Calculated properties

zinc hydroxyphosphate (space group Pnnm) by HSE06 hybrid DFT → calculated band gap 5.2 eV
Sr₃RhPt₂ (space group P6₃/mcm) by r2SCAN+rVV10 (remark: the magnetic order is undecided) → largest atomic moment 0.55 μB, magnetisation 0.03 T, size of the spin polarisation at Fermi level 32 %, lead of parallel spins over the best other order 3 meV per magnetic atom
LiAg₂Ga (space group Fm-3m) by r2SCAN meta-GGA → formation energy -0.2 eV per atom
MgZnGe₂O₆ (space group R3) by a calculation of effective masses (r2SCAN on HSE06's structure, without spin-orbit coupling) → hole mass in the lightest direction 1.93 mₑ, hole mass in the heaviest direction 4.77 mₑ, holes' distance to the next band at their edge 0.26 eV, electrons' least distance to the next band, among the states near their edge 3.53 eV, holes' least distance to the next band, among the states near their edge 0.04 eV, distance from the electrons' edge to the other spin's 0.00 eV